DFT results

We ran HSE06 + SOC on conduction electrons in Sr3Ga2N4 in C2/c and found that its Seebeck coefficient S at T = 300 K and doping concentration 1e+18 cm⁻³ is -317 μV K⁻¹, its Seebeck coefficient S at T = 300 K and doping concentration 1e+19 cm⁻³ is -139 μV K⁻¹ and its Seebeck coefficient S at T = 300 K and doping concentration 1e+20 cm⁻³ is -39 μV K⁻¹.